DFT results

Na3HoCl6 (R3) / r²SCAN / static dielectric constant 5.9
CsZnSb (P63/mmc) / r2SCAN+rVV10 with independent particles and HSE06's gap, where absorption reaches 1 per μm (remark: by direct transitions alone, 0.13 eV above the indirect gap) / absorption onset (α = 1 μm⁻¹) 1.25 eV